- rock salt CdTe: SCAN electronic DOS in a window of about ±0.2 eV centered on the Fermi energy 0.439 states/eV per atom, mean Fermi velocity ⟨vF⟩ 5.440 10⁵ m/s
- NiZn2In (P63/mmc, #194), in the NiZn2Al lattice: DFT-HSE06 electronic DOS in a window of about ±0.2 eV centered on the Fermi energy 0.178 states/eV per atom
- Hf2TaC2N (Imm2, #44): DFT-HSE06 electronic DOS in a window of about ±0.2 eV centered on the Fermi energy 0.223 states/eV per atom
- Pt5NiAg4 (P4/mmm, #123), in the Pt5NiZn4 lattice: DFT-PBEsol electronic DOS in a window of about ±0.2 eV centered on the Fermi energy 0.853 states/eV per atom, maximum site-projected spin moment 0.737 μB, magnetocrystalline anisotropy energy (MAE, easy axis positive) -0.039 meV atom⁻¹, volumetric magnetocrystalline anisotropy Kmc (positive for easy axis, negative for easy plane) -0.459 MJ/m³, local orbital moment on the most magnetic species 0.020 μB
- TiSnS4 (P2/m, #10): SCAN electronic DOS in a window of about ±0.2 eV centered on the Fermi energy 0.091 states/eV per atom
- VRh3 (Pm-3m), +1.6% biaxial strain in the (001) plane, other dimensions held: DFT-r2SCAN (remark: doubtful: the average over energy may be far from the value at the Fermi level itself, and can even change the other way) electronic DOS in a window of about ±0.2 eV centered on the Fermi energy 0.585 states/eV per atom
- MnV5Cr2 (I4/mmm), on the lattice of TiV5Cr2: DFT-r2SCAN (remark: doubtful) electronic DOS in a window of about ±0.2 eV centered on the Fermi energy 1.148 states/eV per atom, spin polarisation of the electronic states near the Fermi level -10.69 %, maximum site-projected spin moment 2.148 μB
- In2GeO (I-42d, #122): DFT-HSE06 (remark: doubtful: the average over energy may be far from the value at the Fermi level itself, and can even change the other way) electronic DOS in a window of about ±0.2 eV centered on the Fermi energy 0.073 states/eV per atom